Computed values

Q: What does r2SCAN+rVV10//rev-vdW-DF2 give for the reaction Ta(N(CH3)2)3(NH3)* → Ta(N(CH3)2)2(NH3)* + N(CH3)2* on N-terminated ε-TaN(10-11) (remark: the same calculation in rev-vdW-DF2 missed its lab check)?
A: The forward activation barrier from the adsorbed reactant is 0.44 eV.

Task: estimate the optB88-vdW//rev-vdW-DF2 result for the reaction Ti(cyclo[CCHCHCHCHCH])* → Ti* + cyclo[CCHCHCHCHCH]* on Si-terminated TiSi(210) (axes b < c < a) (remark: the same calculation in rev-vdW-DF2 missed its lab check).
Answer: forward activation barrier from the adsorbed reactant 1.98 eV

Task: estimate the optB88-vdW//rev-vdW-DF2 result for oxygen loss from adsorbed HCO (HCO* → CH* + O*) on the Ni/Si-terminated NiSi(010) slab with bulk axes b < a < c (remark: the same calculation in rev-vdW-DF2 missed its lab check).
Answer: forward activation barrier from the adsorbed reactant 0.98 eV

Q: What does rev-vdW-DF2 give for the reaction CH3C(C)O* → CH3CO* + C* on Ni(111) (remark: this method missed its lab check)?
A: The forward activation barrier from the adsorbed reactant is 1.10 eV.

Q: What does RPBE//rev-vdW-DF2 give for the bond scission of adsorbed CH₃CH that gives CH₃C* and H* on molybdenum (111)?
A: The forward activation barrier from the adsorbed reactant is 0.42 eV.

Task: estimate the RPBE//rev-vdW-DF2 result for the reaction Co(PF3)* → Co* + PF3* on Co/Si-terminated CoSi(100) precovered with 15.4 Si per nm² (slab area 1.17 × 10⁻¹⁴ cm² per cell) (remark: the surface itself rearranges; the layer rearranges into a higher form than its reference, and a lower one may exist; the barrier may be too high, as the path starts above the reactants' lowest state).
Answer: forward activation barrier from the adsorbed reactant 1.36 eV and reverse activation energy relative to the separately adsorbed products 0.44 eV

Q: What does optB88-vdW//rev-vdW-DF2 give for the bond scission of adsorbed CCHCHCHCO that gives CCHCHCHC* and O* on rhodium (111) (remark: the same calculation in rev-vdW-DF2 missed its lab check)?
A: The forward activation barrier from the adsorbed reactant is 1.37 eV.

Task: estimate the r2SCAN+rVV10//rev-vdW-DF2 result for the reaction Mo(HN(CH3)2)(N(CH3)2)N* → Mo(N(CH3)2)N* + HN(CH3)2* on Mo/N-terminated β-Mo2N(001) (remark: the same calculation in rev-vdW-DF2 missed its lab check).
Answer: forward activation barrier from the adsorbed reactant 1.06 eV

Q: What does rev-vdW-DF2 give for the reaction Al(N(CH3)2)(C2H5)2* → Al(N(CH3)2)(C2H5)* + C2H5* on Al-terminated Al3Ti(110) (remark: this method missed its lab check; the saddle is mainly another motion than the bond's breaking)?
A: The forward activation barrier from the adsorbed reactant is 0.18 eV and the energy of the activated complex relative to the reactant in the gas phase is -1.68 eV.

Q: What does r2SCAN+rVV10//rev-vdW-DF2 give for the surface reaction SiH₂I₂(a) → SiH₂I(a) + I(a) on the Si termination of hexagonal MoSi₂(101̄1) (remark: the same calculation in rev-vdW-DF2 missed its lab check; the surface itself rearranges)?
A: The forward activation barrier from the adsorbed reactant is 0.36 eV and the energy of the activated complex relative to the reactant in the gas phase is -0.27 eV.

Task: estimate the optB88-vdW//rev-vdW-DF2 result for the reaction Ir(C2H4)(acac)* → Ir(acac)* + C2H4* on Ir(211) (acac: acetylacetonate) (remark: the same calculation in rev-vdW-DF2 missed its lab check; DFT didn't follow the whole path).
Answer: forward activation barrier from the adsorbed reactant 0.36 eV

Task: estimate the optB88-vdW//rev-vdW-DF2 result for the bond scission of adsorbed CH₃C(O)CHCCHC that gives CH₂C(O)CHCCHC* and H* on ruthenium (0001) (remark: the same calculation in rev-vdW-DF2 missed its lab check).
Answer: forward activation barrier from the adsorbed reactant 0.55 eV